GaB4As5 in Cm | AM05 (remark: doubtful: it includes the strain energy of another functional's geometry) | enthalpy of formation: 0.0 eV per atom
AgLaMg2 in F-43m, No. 216 | HSE06 | enthalpy of formation: -0.2 eV per atom
Ag2CdThTe4 in P2/m | PBEsol | enthalpy of formation: -0.4 eV per atom
In2SSnTe4 in P1, No. 1 | PBEsol | enthalpy of formation: -0.2 eV per atom